Simulation summary

4Hb-TaSe2 in P63/mmc, sheet, 2 layers by PBE+D3(BJ) -> density of states N(E) averaged over approximately EF ± 0.2 eV 0.669 states/eV per atom
beta-Si3N4 in P63/m, (0001) surface, 5.9 Å film by PBE0@PBE -> EA 3.06 eV [lab value: Si3N4 (amorphous): electron affinity = 2.1 eV]
monoclinic ordered SnS1.5Se0.5 in Pm, No. 6, ultrathin sheet, 3-layer-thick film by DFT (LDA) (remark: doubtful) -> EA 5.47 eV
TiNbC2 in P4/mmm by LDA (VWN) -> density of states N(E) averaged over approximately EF ± 0.4 eV 0.311 states/eV per atom
orthorhombic ordered GeSe0.5Te0.5 in Pmc2_1, No. 26, ultrathin sheet, 2-layer-thick film by r2SCAN+rVV10 (remark: doubtful: the cells may differ in a second way, such as a distortion that only some of them made, so their differences needn't come from the stated change) -> EA 3.61 eV
rhombohedral hafnium niobium vanadium carbide (HfNb2VC4) in R3m, No. 160 by DFT-PBEsol -> density of states N(E) averaged over approximately EF ± 0.2 eV 0.412 states/eV per atom
hexagonal ordered ScTa0.5Nb0.5N2 in P-6m2, No. 187 by DFT-PBE -> bulk modulus B0 268 GPa
trigonal B2Ga4P5Sb in P3m1, No. 156, neutral gallium vacancy (site 1 of 4), 36-atom supercell, elemental reference states by PET-OMAD-S (machine-learned potential) -> defect formation enthalpy ΔHf 2.31 eV
tetragonal ordered HfSn0.5Si0.5O4 in I-4m2, No. 119 by DFT-PBEsol -> volume per atom 11.8 Å³/atom
cubic Ta6InPb intermetallic in Pm-3, No. 200, neutral lead vacancy, supercell of 32 atoms by AM05 -> density of states N(E) averaged over approximately EF ± 0.4 eV 1.159 states/eV per atom
monoclinic tin copper oxide (SnCuO2) in Cm, No. 8, ultrathin sheet, 1-layer by rVV10 -> calculated electronic band gap 0.00 eV
orthorhombic As, ultrathin sheet, 2-layer-thick film by rSCAN -> EA 4.18 eV
tetragonal ordered BaHf0.5Zr0.5O3 in P4/mmm, No. 123, fluorine incorporated on the oxygen sublattice (next to 2 Zr), 1 in every 18 substituted by RPBE (remark: doubtful) -> total magnetization of the cell 0.214 μ_B, largest on-site spin moment 0.043 μ_B
trigonal HSi3 in P-3m1, No. 164, ultrathin sheet, 2-layer-thick film by DFT (LDA) -> energy of cleavage 0.15 J/m2
tetragonal ordered CdTe0.5Se0.5 in P-4m2, No. 115, neutral selenium vacancy, supercell of 32 atoms by HSE06@PBE -> calculated widest DOS gap near the Fermi level EF 1.646 eV, calculated HOMO-LUMO gap 1.646 eV
rhombohedral ordered Ta0.5Nb0.5C in R-3m, No. 166 by DFT-PBEsol -> density of states N(E) averaged over approximately EF ± 0.2 eV 0.337 states/eV per atom, avg. Fermi velocity vF 7.328 10⁵ m/s
InGaAlP3 in P3m1 by DFT-PBE -> transverse wave speed cT in a polycrystalline solid 3.340 km s⁻¹, Debye temperature derived from elastic moduli 390.6 K
InAlPSb in P3m1, (11-20) surface, 6.4 Å film by DFT-PBE -> mean NN distance 2.516 Å, extent of the slab's atomic coordinates along the surface normal 5.214 Å, closest atom–atom distance 2.351 Å
PtCu4 intermetallic, (001)-cut slab, ~13 Å thick ({110} of the parent cubic lattice), outermost Cu replaced by Ag by WC -> density of states N(E) averaged over approximately EF ± 0.2 eV 0.383 states/eV per atom
orthorhombic titanium germanide (TiGe2) in Immm, No. 71, (010) facet, 5.3 Å slab by optB86b-vdW -> work function φ 4.43 eV
rhombohedral ordered LiTa0.5Nb0.5O3 in R3, No. 146, neutral lithium vacancy (site 2 of 2), 40-atom supercell, elemental reference states by DFT-PBEsol -> defect formation enthalpy ΔHf 5.63 eV
monoclinic As2Te3 in C2/m, No. 12, ultrathin sheet, 2-layer-thick film by PBEsol+D3 -> ionization potential (IP) 4.76 eV
rhombohedral AsSbSnZn in R3m, No. 160, (11-20) facet, 4.3 Å slab by DFT (r2SCAN) -> ionization potential (IP) 5.10 eV
MgO in Fm-3m, (110) surface, 4.5 Å film by DFT (r2SCAN) (remark: doubtful: it includes the strain energy of another functional's geometry) -> surface energy σ 2.64 J/m2 [lab value: MgO (Fm-3m): mean surface energy = 1 J/m² (298 K)]